According to DFT-PBE, TaSbO5 (I4mm) has a volume of 19 Å³/atom.

According to SevenNet-0 (machine-learned potential), CoNiSi4 (P4/mmm) has a volume of 13 Å³/atom.